Within PBE+D3, P on the Ge site (3-fold site) in C4Ge2Si5Sn (#156) (12.5% P) is found to have a near-Fermi-level density of states (DOS, window half-width ≈ 0.4 eV) of 0.183 states/eV per atom.
Within DFT (PBEsol), a CrO4Ti(1 0 0) slab (#31) (7.3 Å film) is found to have a near-Fermi-level density of states (DOS, window half-width ≈ 0.2 eV) of 0.148 states/eV per atom, a degree of spin polarisation around EF of 96.63 % and a highest spin magnetic moment among all atomic sites of 2.038 μ_B.
an Al4AsP3(11-20) slab (#160) (7.8 Å film) was studied in DFT (PBEsol), where its mean nearest-neighbor separation equals 2.349 angstrom, its z_max − z_min of the slab's atomic positions equals 6.594 angstrom and its shortest interatomic contact equals 2.324 angstrom.
α′-CoFe was studied in r2SCAN meta-GGA, where its magnetic moment per atom equals 2.41 μB/atom. Measurements on CoFe (Pm-3m) find a saturation moment per atom of 2.35 μB (CsCl type (B2), atomically ordered).
a CoSiTi(1 0 0) slab (#62) (12.1 Å film) was studied in DFT (PBEsol), where its E_vac − EF equals 4.87 eV.
an AlSi2SnY2(0 1 0) slab (#12) (4.2 Å film) was studied in DFT (PBE), where its near-Fermi-level density of states (DOS, window half-width ≈ 0.2 eV) equals 0.532 states/eV per atom.
Within DFT (PBE), the (1 0 0) surface plane of behierite (BO4Ta) (9.3 Å film) (remark: doubtful: it includes the strain energy of another functional's geometry) is found to have a specific surface energy of 1.13 J m⁻².
Cs2Hg2S3Se3Y2 (#8) was studied in r2SCAN meta-GGA, where its formation enthalpy equals -1.48 eV per atom.
The (11-20) surface of Al2PSb (R3m) (6.2 Å film) was studied in DFT-LDA (remark: doubtful: it includes the strain energy of another functional's geometry), where its specific surface energy equals 0.82 J m⁻².
Within HSE06 hybrid DFT, AuF4Na (#140) is found to have a computed bandgap energy of 4.27 eV.
Within DFT (PBE), a NbSe8Ta(1 0 0) slab (#89) (18.0 Å film) is found to have an E_vac − EF of 5.26 eV.
Within DFT (PBEsol), neutral B in an interstitial position in SiTi (#65) (32-atom cell) is found to have a maximum host-atom displacement Δr_max of 0.802 angstrom.
Within HSE06@PBE, As2BGa (#160) is found to have a computed bandgap energy of 0.84 eV.
Within optB88-vdW, the (10-11) surface of Li2HfN2 (P-3m1) (10.0 Å film) is found to have a CBM depth below vacuum of 2.54 eV.
Within DFT (PBE), AsAuO4 (#15) is found to have a lattice parameter a of 8.077 angstrom, a b lattice parameter of 6.381 angstrom, a unit-cell parameter c of 7.822 angstrom, a theoretical density of 5.583 g/cc, a mean nearest-neighbor separation of 1.783 angstrom and a lattice parameter β (conventional cell) of 97.59 °.
Within revPBE, a neutral vacant Si site in C2NbSi (#160) (28-atom cell) is found to have a near-Fermi-level density of states (DOS, window half-width ≈ 0.4 eV) of 0.291 states/eV per atom.
an As2In3Sb(1 0 0) slab (#44) (6.7 Å film) was studied in DFT (PBE), where its VBM depth below vacuum equals 4.80 eV.
Within PBE+D3, BiSbSe2Te (#160) (remark: doubtful: it includes the strain energy of another functional's geometry) is found to have a formation enthalpy of -0.25 eV per atom.
Sn on the Al site (next to 3 As and 1 P) in Al2AsP (#160) (1 in 16) was studied in DFT (PBE), where its lattice parameter a equals 3.992 angstrom, its unit-cell parameter c equals 39.02 angstrom, its doped-site bond distance d_avg, averaged over the 4 nearest neighbours equals 2.608 angstrom and its volume change per atom equals 1.244 %.
Within DFT (PBEsol), substitutional Sc in Li (#164) (1 in 72) is found to have a lattice parameter a of 3.066 angstrom, a unit-cell parameter c of 5.003 angstrom, a doped-site bond distance d_avg, averaged over the 12 nearest neighbours of 3.112 angstrom and a volume change per atom of -0.079 %.
a L10 GaTi(1 0 1) slab (9.1 Å film) was studied in SCAN, where its near-Fermi-level density of states (DOS, window half-width ≈ 0.2 eV) equals 0.916 states/eV per atom.
Within DFT (PBEsol), Sn substituting for Si in fluorite-type CoSi2 (Fm-3m) (1 in 16) is found to have a near-Fermi-level density of states (DOS, window half-width ≈ 0.4 eV) of 0.344 states/eV per atom.
a β-N4Si3(0001) slab (5.8 Å film) was studied in PW91, where its computed bandgap energy equals 2.28 eV. In the lab, bulk N4Si3 (amorphous) shows a band gap of 5.0 eV (stoichiometric).
Within r2SCAN meta-GGA, a B8FeMn(1 1 0) slab (#10) (10.0 Å film) (remark: doubtful) is found to have a near-Fermi-level density of states (DOS, window half-width ≈ 0.2 eV) of 0.204 states/eV per atom.